Computed values

Within BEEF-vdW, the Ir-Co-Al compound IrCo5Al6 (Cmmm, #65) is found to have a volume of 12.1 Å³ per atom. As measured, La2O3 (C-form, Ia-3) has an optical gap of 5.6 eV (film, onset of strong absorption, UV absorption edge). Within HSE06, hexagonal La2O3 (P-3m1) (+4.5% shear strain between [1-100] and [0001]) is found to have a computed smallest direct gap of 5.397 eV, an energy relative to the unstrained cell of 6.660 meV/atom and a shear stress of 2.904 GPa. Within EAM (force field), Ta6W (C2/m) is found to have a lowest optical phonon at the zone centre (negative if imaginary) of 83.71 cm⁻¹. titanium manganese telluride (TiMnTe4) (C2/m, #12) ((100) biaxial strain, ε = -0.8%) was studied in r2SCAN+rVV10, where its longest distance from Mn to its first shell of neighbours equals 2.742 Å and its strain normal to the (100) plane equals 1.106 %.